| crystal | space group | theory | remark | energy relative to the Imma ordering [meV/atom] |
|---|---|---|---|---|
| Pb2SeTe | Fd-3m | DFT-LDA | doubtful: it includes the strain energy of another functional's geometry | -15.09 |